Au3CuAg2 (C2/m) by PBEsol+D3(BJ) -> DOS within ~0.2 eV of E_F 0.267 states/eV per atom
Ag2CuSi (P4/mmm) by DFT-HSE06 -> DOS within ~0.2 eV of E_F 0.271 states/eV per atom, mean carrier speed at the Fermi energy 10.24 10⁵ m/s
Nb2Al3 (Fdd2) by DFT-r2SCAN -> DOS within ~0.2 eV of E_F 0.550 states/eV per atom
AlZn3 (R-3m), (0001) biaxial strain, ε_∥ = +3%, ε_⊥ = 0 by DFT-HSE06 (remark: doubtful: it relaxed to a cell whose proportions differ from the given one's by over 8%) -> DOS within ~0.2 eV of E_F 0.251 states/eV per atom, mean carrier speed at the Fermi energy 15.11 10⁵ m/s, strain energy 13.51 meV atom⁻¹, mean in-plane normal stress in the tension-positive convention 4.207 GPa
Sn2ZrSe6 (R-3) by optB88-vdW -> DOS within ~0.2 eV of E_F 0.160 states/eV per atom
ordered W0.5Mo0.5O2 (Cmmm), -2.25% [001] uniaxial strain by TPSS -> DOS within ~0.2 eV of E_F 0.257 states/eV per atom
ordered Ge0.5Sn2.5C (P3m1) by DFT-PBEsol -> DOS within ~0.2 eV of E_F 0.364 states/eV per atom
LaAlGe (lanthanum aluminum germanide) (P-6m2) by HISS -> DOS within ~0.2 eV of E_F 0.162 states/eV per atom
SrPtPdGa2 (I-4m2) by DFT (LDA) -> DOS within ~0.2 eV of E_F 0.494 states/eV per atom
Hf3SSe2Te3 (P3m1), biaxially strained by -1.5% in the (0001) plane by rVV10 -> DOS within ~0.2 eV of E_F 0.252 states/eV per atom, mean in-plane normal stress in the tension-positive convention -1.673 GPa
SrZnSi (P63/mmc), on the lattice of BaZnSi by DFT-r2SCAN -> DOS within ~0.2 eV of E_F 0.265 states/eV per atom
rock-salt indium monoselenide by PBEsol+SOC -> DOS within ~0.2 eV of E_F 0.505 states/eV per atom, mean carrier speed at the Fermi energy 8.416 10⁵ m/s
NiAs-type PtSn (P63/mmc), biaxially strained by -1.5% in the (0001) plane by DFT (LDA) -> DOS within ~0.2 eV of E_F 0.384 states/eV per atom, mean carrier speed at the Fermi energy 9.208 10⁵ m/s
Hf3VC4 (Pm-3m) by DFT-PBEsol -> DOS within ~0.2 eV of E_F 0.325 states/eV per atom, G_H 190.2 GPa, Young's modulus (Voigt–Reuss–Hill average) 458.6 GPa, elastic tensor component C11 553.0 GPa, elastic tensor component C12 112.6 GPa, elastic tensor component C44 172.5 GPa
La3Ag2Al (P-3m1) by DFT-HSE06 -> DOS within ~0.2 eV of E_F 0.746 states/eV per atom
A15 Ta3Au (Pm-3n) by DFT (LDA) -> DOS within ~0.2 eV of E_F 1.444 states/eV per atom
RuCu8 (I4/mmm) by DFT-HSE06 -> DOS within ~0.2 eV of E_F 0.368 states/eV per atom
PdNiSi (P4/nmm) by DFT-PBEsol -> DOS within ~0.2 eV of E_F 0.135 states/eV per atom, G_H 75.27 GPa, Young's modulus (Voigt–Reuss–Hill average) 201.5 GPa, elastic tensor component C11 259.4 GPa, elastic tensor component C12 189.0 GPa, elastic tensor component C13 155.2 GPa
Ta2Ni (Fmmm) by DFT-r2SCAN -> DOS within ~0.2 eV of E_F 0.871 states/eV per atom, mean carrier speed at the Fermi energy 4.089 10⁵ m/s
Pt6ZnSb (Fm-3m) by optB88-vdW -> DOS within ~0.2 eV of E_F 0.640 states/eV per atom
La3AlO (Pm-3m), applied [110]–[001] shear of +2.25% by DFT-HSE06 -> DOS within ~0.2 eV of E_F 0.391 states/eV per atom, strain energy 1.541 meV atom⁻¹, tangential stress 0.875 GPa
CdNbNi2 (P4/mmm) by BEEF-vdW -> DOS within ~0.2 eV of E_F 0.775 states/eV per atom, G_H 41.29 GPa, Young's modulus (Voigt–Reuss–Hill average) 111.9 GPa, elastic tensor component C11 161.2 GPa, elastic tensor component C12 102.6 GPa, elastic tensor component C13 118.6 GPa
MgPd5P (P4/mmm) by DFT (LDA) -> DOS within ~0.2 eV of E_F 0.356 states/eV per atom
LaScCu2Ga2 (P-3m1), pressure: 3 GPa by r2SCAN+SOC -> DOS within ~0.2 eV of E_F 0.482 states/eV per atom
WNi2 (Immm), biaxially strained by -1% in the (001) plane by r2SCAN+rVV10 -> DOS within ~0.2 eV of E_F 0.553 states/eV per atom, mean carrier speed at the Fermi energy 4.406 10⁵ m/s, strain energy 4.019 meV atom⁻¹, mean in-plane normal stress in the tension-positive convention -5.455 GPa
Cu2IrHg (P4/mmm), on the lattice of Cu2IrZn by DFT-r2SCAN -> DOS within ~0.2 eV of E_F 0.466 states/eV per atom, mean carrier speed at the Fermi energy 5.367 10⁵ m/s
CaPtPb2O6 (Cmmm), +4.5% strain along the [100] axis, no transverse cell relaxation by DFT (LDA) (remark: doubtful: the average over energy may be far from the value at the Fermi level itself, and can even change the other way) -> DOS within ~0.2 eV of E_F 0.345 states/eV per atom
Pt3Au2 (R-3m), applied [11-20]–[0001] shear of +1.5% by DFT-PBEsol -> DOS within ~0.2 eV of E_F 0.990 states/eV per atom, strain energy 0.366 meV atom⁻¹, tangential stress 0.500 GPa
Hf2Ru (P-3m1) by AM05 -> DOS within ~0.2 eV of E_F 1.212 states/eV per atom
rock-salt HfC (Fm-3m), +1% biaxial strain in the (111) plane by SG4 -> DOS within ~0.2 eV of E_F 0.144 states/eV per atom, strain energy 4.054 meV atom⁻¹, mean in-plane normal stress in the tension-positive convention 5.356 GPa
Au3InSnBi (R3), applied [11-20]–[1-100] shear of +3.6% by DFT-PBEsol -> DOS within ~0.2 eV of E_F 0.414 states/eV per atom, strain energy 0.542 meV atom⁻¹, tangential stress 0.197 GPa
YCu3P (P4mm) by PBEsol+SOC -> DOS within ~0.2 eV of E_F 0.383 states/eV per atom